First-principles data

Task: estimate the r2SCAN result for Hf7Mn2 (space group C2/m).
Answer: density of states within about 0.2 eV of the Fermi level 0.685 states/eV per atom